At the the study of a defect (r²SCAN, against HSE06's band edges, with one trapped carrier's self-interaction removed) level, Al in an interstitial position in t-ZrO2 shows a defect's formation energy in mid-gap, under the growth that favours it of -1.04 eV and an interstitial's formation energy in mid-gap, from its element of -1.55 eV.
At the the study of a defect (r²SCAN+rVV10, against HSE06's band edges) level, interstitial F in Hg4BeSe5 in I-4 shows a defect's formation energy in mid-gap, under the growth that favours it of 1.96 eV and an interstitial's formation energy in mid-gap, from its element of -2.39 eV.
According to the study of a defect (r²SCAN, against HSE06's band edges, with one trapped carrier's self-interaction removed), a Bi dopant on a Ge site in Ge1 O5 Sn3 in P21 has a defect's formation energy in mid-gap, under the growth that favours it of 1.34 eV.
According to the study of a defect (r²SCAN, against HSE06's band edges), Co in an interstitial position in B-type Dy2O3 has a defect's formation energy in mid-gap, under the growth that favours it of 2.45 eV and an interstitial's formation energy in mid-gap, from its element of 2.45 eV.
At the the study of a defect (r²SCAN, against HSE06's band edges) level, a Te dopant on a N site in Mo1 N2 in P-6m2 shows a defect's formation energy in mid-gap, under the growth that favours it of 8.91 eV.
At the the study of a defect (r²SCAN+rVV10, against HSE06's band edges) level, an Ag dopant on an In site in As1 In4 Sb3 in P-43m shows a defect's formation energy in mid-gap, under the growth that favours it of 1.55 eV.
According to the study of a defect (r²SCAN, against HSE06's band edges), Ge on Se's site in Ag2Ga2SeS3 in C2 has a defect's formation energy in mid-gap, under the growth that favours it of 2.00 eV and a defect's formation energy in mid-gap on its cheapest site, under the growth that favours it of 2.00 eV.
At the the study of a defect (r²SCAN, against HSE06's band edges) level, H in an interstitial position in C2 N4 Si1 in Pn-3m shows a defect's formation energy in mid-gap, under the growth that favours it of 1.75 eV.
At the the study of a defect (r²SCAN, against HSE06's band edges) level, a Sn dopant on a Sb site in Nb1 O8 Sb3 in P1 shows a defect's formation energy in mid-gap, under the growth that favours it of 1.59 eV.
At the the study of a defect (r²SCAN, against HSE06's band edges) level, Cu in an interstitial position in As7 Ga8 Sb1 in F-43m shows a defect's formation energy in mid-gap, under the growth that favours it of 1.47 eV and an interstitial's formation energy in mid-gap, from its element of 1.47 eV.
At the the study of a defect (r²SCAN, against HSE06's band edges) level, a Fe dopant on an Ag site in Ag2 Ge1 Hg1 S3 Se1 in Cm shows a defect's formation energy in mid-gap, under the growth that favours it of 0.08 eV.
According to the study of a defect (r²SCAN, against HSE06's band edges), interstitial O in B4C in Cm has a defect's formation energy in mid-gap, under the growth that favours it of 2.54 eV and an interstitial's formation energy in mid-gap, from its element of -1.78 eV.
At the the study of a defect (r²SCAN, against HSE06's band edges) level, a Ni dopant on a Cu site in Cu3 Se1 Te3 V1 in R3m shows a defect's formation energy in mid-gap, under the growth that favours it of 0.39 eV.
According to the study of a defect (r²SCAN+rVV10, against HSE06's band edges), interstitial P in InGeSe3 in P-31m has a defect's formation energy in mid-gap, under the growth that favours it of 1.72 eV and an interstitial's formation energy in mid-gap, from its element of 1.72 eV.
At the the study of a defect (r²SCAN, against HSE06's band edges, with one trapped carrier's self-interaction removed) level, a Rb dopant on a Ca site in Ca1 O1 S1 Zn1 in P63mc shows a defect's formation energy in mid-gap, under the growth that favours it of 1.44 eV.
At the the study of a defect (r²SCAN, against HSE06's band edges) level, a Ni dopant on an Ag site in Ag3 N1 O3 Se1 in R3c shows a defect's formation energy in mid-gap, under the growth that favours it of 1.35 eV.
According to the study of a defect (r²SCAN+rVV10, against HSE06's band edges), C in an interstitial position in Hg4 Mg1 S5 in I-4m2 has a defect's formation energy in mid-gap, under the growth that favours it of 2.31 eV and an interstitial's formation energy in mid-gap, from its element of 2.31 eV.
According to the study of a defect (r²SCAN+rVV10, against HSE06's band edges), N on O's site in C5H8O4 in P21/c has a defect's formation energy in mid-gap, under the growth that favours it of 2.52 eV.
According to the study of a defect (r²SCAN, against HSE06's band edges, with one trapped carrier's self-interaction removed), a Na dopant on a Lu site in Ge2 Lu2 O7 in C2/m has a defect's formation energy in mid-gap, under the growth that favours it of 1.40 eV.
At the the study of a defect (r²SCAN, against HSE06's band edges) level, a Cr dopant on a Si site in quartz (SiO2) in P3221 shows a defect's formation energy in mid-gap, under the growth that favours it of 1.38 eV.
According to the study of a defect (r²SCAN+rVV10, against HSE06's band edges), Zn in an interstitial position in S2 Te1 in R-3m has a defect's formation energy in mid-gap, under the growth that favours it of -0.07 eV and an interstitial's formation energy in mid-gap, from its element of -2.02 eV.
At the the study of a defect (r²SCAN+rVV10, against HSE06's band edges) level, interstitial Cd in Bi3AsTe6 in R3m shows a defect's formation energy in mid-gap, under the growth that favours it of 0.83 eV and an interstitial's formation energy in mid-gap, from its element of -0.19 eV.
According to the study of a defect (r²SCAN, against HSE06's band edges), S in an interstitial position in Cu2 Hg1 Sn1 Te4 in I-42m has a defect's formation energy in mid-gap, under the growth that favours it of 1.76 eV and an interstitial's formation energy in mid-gap, from its element of 1.17 eV.
At the the study of a defect (r²SCAN, against HSE06's band edges) level, Zn in an interstitial position in B6 Ca1 O18 Sn1 Sr6 in R-3 shows a defect's formation energy in mid-gap, under the growth that favours it of 2.61 eV and an interstitial's formation energy in mid-gap, from its element of 2.37 eV.